First-principles data

CdTe (F-43m) with N replacing 3.12% of the Te atoms (4.5×10²⁰ cm⁻³), regular array of uncharged dopant atoms, r2SCAN+rVV10-optimized cell of the undoped host, spin-orbit effects omitted | LAK on r2SCAN geometries (remark: not checked against measurements) | number of free holes per dopant: 1
2H-MoS2 (P63/mmc) with N on 2.08% of the S sites (7.7×10²⁰ cm⁻³), bulk layered crystal, periodic array of neutral dopants, at the undoped r2SCAN+rVV10 lattice, no spin-orbit coupling | LAK on r2SCAN+rVV10 geometries (remark: not checked against measurements; one dopant per cell can't show mixed charge states) | number of free holes per dopant: 1
diamond (Fd-3m) with B on 3.12% of the C sites (5.5×10²¹ cm⁻³), periodic array of neutral dopants, at the undoped r2SCAN lattice, no spin-orbit coupling | HSE06 on r2SCAN geometries (remark: not checked against measurements) | number of free holes per dopant: 1 | calculated band gap of the undoped host: 5.296 eV
ZnTe (F-43m) with Sb on 6.25% of the Te sites (1.1×10²¹ cm⁻³), periodic array of neutral dopants, at the undoped r2SCAN+rVV10 lattice, no spin-orbit coupling | DFT-r2SCAN (remark: not checked against measurements) | number of free holes per dopant: 1
2H-WS2 (P63/mmc) with N on 1% of the S sites (3.7×10²⁰ cm⁻³), bulk layered crystal, periodic array of neutral dopants, at the undoped r2SCAN+rVV10 lattice, no spin-orbit coupling | LAK on r2SCAN+rVV10 geometries (remark: not checked against measurements) | number of free holes per dopant: 1
BP:Si (F-43m, [Si] = 2.7×10²¹ cm⁻³, 6.25% of the P sublattice), periodic dopants in charge state q = 0, undoped lattice parameters from r2SCAN, w/o SOC | DFT-r2SCAN (remark: not checked against measurements) | number of free holes per dopant: 1
AlP (F-43m) with Zn replacing 3.12% of the Al atoms (7.6×10²⁰ cm⁻³), periodic dopants in charge state q = 0, undoped lattice parameters from r2SCAN, w/o SOC | LAK on r2SCAN geometries (remark: not checked against measurements) | number of free holes per dopant: 1
Si-doped GaAlAs₂ (P-4m2, 3.12% of As sites substituted, 6.8×10²⁰ cm⁻³), ordered alloy, periodically repeated neutral dopants, lattice constants fixed at the undoped r2SCAN values, no SOC | HSE06 on r2SCAN geometries (remark: not checked against measurements) | number of free holes per dopant: 1 | calculated band gap of the undoped host: 1.825 eV
ZnSe (F-43m) with N replacing 3.12% of the Se atoms (6.9×10²⁰ cm⁻³), periodic dopants in charge state q = 0, undoped lattice parameters from r2SCAN, w/o SOC | DFT-r2SCAN (remark: not checked against measurements) | number of free holes per dopant: 1
InSb (F-43m) with Cd replacing 3.12% of the In atoms (4.5×10²⁰ cm⁻³), regular array of uncharged dopant atoms, r2SCAN+rVV10-optimized cell of the undoped host, spin-orbit effects omitted | DFT-r2SCAN (remark: not checked against measurements) | number of free holes per dopant: 1
SiGe (F-43m) with Cd replacing 3.12% of the Ge atoms (7.3×10²⁰ cm⁻³), ordered alloy, periodically repeated neutral dopants, lattice constants fixed at the undoped r2SCAN values, no SOC | DFT-r2SCAN (remark: not checked against measurements; one dopant per cell can't show mixed charge states) | number of free holes per dopant: 2
2H-stacked MoSe₂ (P63/mmc) in which titanium substitutes for 4.17% of the molybdenum atoms (impurity density 6.7×10²⁰ cm⁻³), layered bulk, periodic dopants (q = 0), undoped r2SCAN+rVV10 cell, w/o SOC | r2SCAN on r2SCAN+rVV10 geometries (remark: not checked against measurements; one dopant per cell can't show mixed charge states) | number of free holes per dopant: 2
InSb (F-43m) with Mg replacing 3.12% of the In atoms (4.5×10²⁰ cm⁻³), regular array of uncharged dopant atoms, r2SCAN+rVV10-optimized cell of the undoped host, spin-orbit effects omitted | DFT-r2SCAN (remark: not checked against measurements) | number of free holes per dopant: 1
Zn-doped InAlP₂ (P-4m2, 1.4×10²¹ cm⁻³, 12.5% of Al sites substituted), ordered alloy, periodically repeated neutral dopants, lattice constants fixed at the undoped r2SCAN values, no SOC | DFT-r2SCAN (remark: not checked against measurements) | number of free holes per dopant: 1
BAs (F-43m) with Si on 1.56% of the As sites (5.7×10²⁰ cm⁻³), periodic array of neutral dopants, at the undoped r2SCAN lattice, no spin-orbit coupling | LAK on r2SCAN geometries (remark: not checked against measurements) | number of free holes per dopant: 1